First-principles data

Formula; Space group; Case; experiment; Functional; Result
NaS₂V; C2/m; +4.5% (001) biaxial strain; -; DFT (PBEsol); "unit-cell parameter a 6.246 Å; b 3.583 Å; lattice parameter c 6.752 Å; volumetric mass density 3.193 g/cc; average nearest-neighbor distance 2.536 Å; d_min(S–first shell) 2.442 Å"
Co₆InO₈Tl; I4/m; -; -; PBE+U; "unit-cell parameter a 6.666 Å; lattice parameter c 9.395 Å"
Nb₂PdPtSi₂; Pmn2₁; +2% (001) biaxial strain; -; DFT (PBEsol); "unit-cell parameter a 3.860 Å; b 6.526 Å; lattice parameter c 7.259 Å; volumetric mass density 9.872 g/cc; average nearest-neighbor distance 2.480 Å; d_min(Nb–first shell) 2.651 Å"
HfO₆PbSr₂; Fm3̄m; at 5 GPa; -; DFT (PBEsol); "unit-cell parameter a 8.239 Å; volumetric mass density 7.802 g/cc; average nearest-neighbor distance 2.211 Å; average of the 6 shortest interatomic distances from the Pb site 2.092 Å"
titanium; Fm3̄m; -; "Ti (fcc, Fm-3m): a = 4.02 Å (film, nanostructure, nanocrystalline, initial growth stage, ion-beam sputtered); Ti (α, hexagonal, P63/mmc): density 4.5 g/cm³"; DFT (PBE); "unit-cell parameter a 4.105 Å; volumetric mass density 4.598 g/cc; average nearest-neighbor distance 2.902 Å"
TaW2MoSe8; Pmm2; -; -; PBE+D3(BJ); "unit-cell parameter a 3.318 Å; b 12.66 Å; lattice parameter c 5.752 Å; volumetric mass density 8.775 g/cc; average nearest-neighbor distance 2.542 Å; d_min(Se–first shell) 2.536 Å"
CoGeHf; Pnma; -; -; DFT (PBE); "unit-cell parameter a 6.486 Å; b 3.917 Å; lattice parameter c 7.200 Å"
MnNi₄O₈Zn₃; C2/m; -; -; PBE+U; "unit-cell parameter a 10.53 Å; b 6.080 Å; lattice parameter c 6.080 Å; lattice parameter β (conventional cell) 125.3 degrees"